Calculated properties

According to ωB97M-V/C-PCM//B3LYP-D4, aqueous Si-C hydrolysis of low-k OSG (cluster model Si(OH)3-CH3) (3 further explicit waters, in pure water, associative path) (remark: this method missed its lab check) has a reactant-complex free energy at 25 °C, referenced to the free reactants of 10.6 kJ mol⁻¹, a Gibbs free energy of the intermediate (adduct) relative to the separated reactants at 25 °C of 119.4 kJ mol⁻¹, a ΔG of TS2 vs. separated reactants (Si–C cleavage + H transfer, 25 °C) of 214.1 kJ mol⁻¹ and a Gibbs free energy of the product complex relative to the separated reactants at 25 °C of -75.9 kJ mol⁻¹.
According to r2SCAN + a Boltzmann size-effect model, CaCu2Ge2 (I4/mmm) ((001) top surface, current in that plane and perpendicular to [100], single crystal with fully diffuse surfaces) (remark: not checked against measurements; its bulk resistivity comes from a calculation that missed its lab check) has a ρ(295 K) of a square wire, w = h = 5 nm of 43.0 uOhm cm, a ρ(295 K) of a square wire, w = h = 10 nm of 27.0 uOhm cm and a ρ(295 K) of a square wire, w = h = 20 nm of 19.0 uOhm cm.
At the binary-encounter-Bethe (BEB) theory on Hartree-Fock orbitals with an ωB97M-V threshold level, gaseous [Al(NMe2)3]2 (name: tris(dimethylamido)aluminium dimer) (remark: not checked against measurements) shows a maximum total ionisation cross section by electron impact of 50.9 Å² and an electron kinetic energy at the ionisation cross-section peak (E_peak) of 76 eV.
According to HSE06 ΔSCF on r2SCAN+rVV10 geometries, a Si atom (bonded to 2 H, and to 2 Si of the surface) of intact adsorbed SiH2 on bare Si(100) p(2×2) surface with tilted dimers (coverage 0.85 per nm²) (remark: not checked against measurements) has a Si 2p3/2 core-level shift with respect to Si bound to 2 H atoms in gaseous SiH2 of -3.51 eV.
According to PBE0-D3(BJ), the gas-phase reaction SiHEt3 → SiHEt2 + Et has a bond dissociation enthalpy, ΔH_298 of 346.4 kJ mol⁻¹ and a ΔrS(298 K, 1 bar) of 202 J/(mol K).
According to transition-state theory on rev-vdW-DF2//r2SCAN+rVV10, the reaction Ru(tmm)(CO)3 → C7H5O3Ru* + H* (by C-H scission; Ru(tmm)(CO)3 = tricarbonyl(trimethylenemethane)ruthenium) on disordered RuO2 layer on Ru(0001), with 3.8 OH per nm² (a model of ruthenium's native oxide) (1.57 nm² cell, gas at 10 Pa) (remark: this method missed its lab check on sticking probabilities; includes a change of the surface's moments; its electronic state is in doubt; one patch of a glass that a learned potential made; the adsorbed molecule has a nearly broken bond; with estimated vibrations) has a log k (base 10, k in s⁻¹) for the surface reaction from the adsorbed state at 250 °C of 4.0.
According to rev-vdW-DF2, the reaction AlF2* → AlF* + F* on Al/Ir-terminated IrAl(110) (remark: this method missed its lab check) has an Ea from the adsorbed reactant of 0.99 eV.
According to DFT (r2SCAN), an O atom (bonded to 1 In, 1 Ga and 2 Zn; 3.22 Å from the defect) at an O vacancy (charge +2; the missing O was bonded to 1 In, 1 Ga and 1 Zn; nearest metals In at 2.1 Å, Zn at 2.2 Å, Ga at 2.4 Å, Zn at 2.9 Å and Zn at 3.0 Å) in amorphous InGaZnO4 (remark: such values missed their lab check; a learned potential made the glass) has a C_Q(¹⁷O) of 2.68 MHz and an asymmetry parameter η of the electric field gradient tensor of 0.35.
According to ωB97M-V//ωB97X-D3(BJ), the F-loss channel forming FeF(CO)⁻ in DEA to gaseous FeF2(CO) (remark: not checked against measurements; spin-contaminated) has an Eth (thermochemical, 0 K) of 3.75 eV.
At the r2SCAN+rVV10 level, SiMe3(OEt) adsorbed on amorphous SiO2 with 4.1 Si-CH3 per nm² (coverage 0.69 per nm², intact) (remark: not checked against measurements; one small patch, and a learned potential made the glass) shows an adsorbate binding energy Eb (more negative = stronger binding) of -0.58 eV.
At the r2SCAN-D4//ωB97X-D3(BJ) level, the gas-phase DEA pathway of NbF5(PH3) with NbF5⁻ as the ionic fragment and PH3 as the neutral fragment (remark: not checked against measurements) shows an Eth (thermochemical, 0 K) of -1.07 eV.
At the PBE0-D3(BJ)//ωB97X-D3(BJ) level, the gas-phase ion-pair formation e⁻ + ZrOI → ZrO⁺ + I⁻ + e⁻ (remark: not checked against measurements) shows an Eth (thermochemical, 0 K) of 7.24 eV.